First-principles data

With r²SCAN, we obtain for In solute atom at the [001] symmetric tilt Σ5 (310) grain boundary in face-centred cubic Cu (substituted for Cu where the boundary is most open, one solute atom per 0.81 nm² of grain boundary) (remark: this method missed its lab check) a solute segregation energy, referenced to a substitutional site in bulk Cu (negative values favour segregation) of -1.05 eV.